Computed values

* Ba3LaS4 [P2/c]: r2SCAN+rVV10 root-mean-square displacement of sulfur atoms along a at 298 K 0.099 Å, u_rms(S) along b at 298 K 0.098 Å, rms vibrational amplitude of sulfur in the c direction at 298 K 0.100 Å
* EuCuSF [P4/nmm]: r2SCAN rms vibrational amplitude of fluorine in the c direction at 298 K 0.103 Å, rms thermal displacement of F atoms normal to the c axis at 298 K 0.094 Å
* Ba4Ga2O7 [P2_1/c]: r2SCAN root-mean-square displacement of barium atoms along a at 298 K 0.120 Å, u_rms(Ba) along b at 298 K 0.104 Å, rms vibrational amplitude of barium in the c direction at 298 K 0.118 Å, root-mean-square displacement of gallium atoms along a at 298 K 0.082 Å, u_rms(Ga) along b at 298 K 0.078 Å, rms vibrational amplitude of gallium in the c direction at 298 K 0.088 Å
* Ba2NF [R-3m]: r2SCAN rms vibrational amplitude of barium in the c direction at 298 K 0.105 Å, rms thermal displacement of Ba atoms normal to the c axis at 298 K 0.111 Å, rms vibrational amplitude of nitrogen in the c direction at 298 K 0.148 Å, rms thermal displacement of N atoms normal to the c axis at 298 K 0.131 Å, rms vibrational amplitude of fluorine in the c direction at 298 K 0.144 Å, rms thermal displacement of F atoms normal to the c axis at 298 K 0.166 Å
* Mn2V3O8 [C2/m]: r2SCAN+U root-mean-square displacement of oxygen atoms along a at 298 K 0.082 Å, u_rms(O) along b at 298 K 0.084 Å, rms vibrational amplitude of oxygen in the c direction at 298 K 0.079 Å
* Sr3CaCoO6 [R-3c]: r2SCAN+U rms vibrational amplitude of oxygen in the c direction at 298 K 0.075 Å, rms thermal displacement of O atoms normal to the c axis at 298 K 0.081 Å
* ZrTeSe4 [P2/m]: r2SCAN+rVV10 root-mean-square displacement of selenium atoms along a at 298 K 0.109 Å, u_rms(Se) along b at 298 K 0.095 Å, rms vibrational amplitude of selenium in the c direction at 298 K 0.110 Å
* Cs2KAs [P63/mmc]: r2SCAN+rVV10 rms vibrational amplitude of cesium in the c direction at 298 K 0.172 Å, rms thermal displacement of Cs atoms normal to the c axis at 298 K 0.200 Å, rms vibrational amplitude of potassium in the c direction at 298 K 0.262 Å, rms thermal displacement of K atoms normal to the c axis at 298 K 0.164 Å, rms vibrational amplitude of arsenic in the c direction at 298 K 0.167 Å, rms thermal displacement of As atoms normal to the c axis at 298 K 0.151 Å
* ordered Ba0.5Ca0.5MgSi [P-3m1]: r2SCAN rms vibrational amplitude of silicon in the c direction at 298 K 0.124 Å, rms thermal displacement of Si atoms normal to the c axis at 298 K 0.090 Å
* Sr5CaO6 [C2/m]: r2SCAN root-mean-square displacement of strontium atoms along a at 298 K 0.076 Å, u_rms(Sr) along b at 298 K 0.076 Å, rms vibrational amplitude of strontium in the c direction at 298 K 0.076 Å, root-mean-square displacement of calcium atoms along a at 298 K 0.082 Å, u_rms(Ca) along b at 298 K 0.082 Å, rms vibrational amplitude of calcium in the c direction at 298 K 0.081 Å
* NaMnCrF6 [P321]: r2SCAN+U rms vibrational amplitude of sodium in the c direction at 298 K 0.112 Å, rms thermal displacement of Na atoms normal to the c axis at 298 K 0.119 Å, rms vibrational amplitude of manganese in the c direction at 298 K 0.108 Å, rms thermal displacement of Mn atoms normal to the c axis at 298 K 0.096 Å, rms vibrational amplitude of chromium in the c direction at 298 K 0.103 Å, rms thermal displacement of Cr atoms normal to the c axis at 298 K 0.089 Å
* Ba3Sc2MoO9 [P-3m1]: r2SCAN rms vibrational amplitude of oxygen in the c direction at 298 K 0.089 Å, rms thermal displacement of O atoms normal to the c axis at 298 K 0.088 Å
* Ba2Zn2O2TeSe [P3m1]: r2SCAN rms vibrational amplitude of barium in the c direction at 298 K 0.108 Å, rms thermal displacement of Ba atoms normal to the c axis at 298 K 0.097 Å, rms vibrational amplitude of zinc in the c direction at 298 K 0.101 Å, rms thermal displacement of Zn atoms normal to the c axis at 298 K 0.120 Å, rms vibrational amplitude of oxygen in the c direction at 298 K 0.102 Å, rms thermal displacement of O atoms normal to the c axis at 298 K 0.110 Å
* Ba3MgTaNbO9 [P3m1]: r2SCAN rms vibrational amplitude of niobium in the c direction at 298 K 0.053 Å, rms thermal displacement of Nb atoms normal to the c axis at 298 K 0.057 Å, rms vibrational amplitude of oxygen in the c direction at 298 K 0.082 Å, rms thermal displacement of O atoms normal to the c axis at 298 K 0.082 Å
* Yb2IrIn8 [P4/mmm]: r2SCAN rms vibrational amplitude of ytterbium in the c direction at 298 K 0.091 Å, rms thermal displacement of Yb atoms normal to the c axis at 298 K 0.087 Å, rms vibrational amplitude of iridium in the c direction at 298 K 0.096 Å, rms thermal displacement of Ir atoms normal to the c axis at 298 K 0.075 Å, rms vibrational amplitude of indium in the c direction at 298 K 0.097 Å, rms thermal displacement of In atoms normal to the c axis at 298 K 0.101 Å
* Sr3Ge2P4 [P2_1/c]: r2SCAN+rVV10 root-mean-square displacement of phosphorus atoms along a at 298 K 0.089 Å, u_rms(P) along b at 298 K 0.093 Å, rms vibrational amplitude of phosphorus in the c direction at 298 K 0.090 Å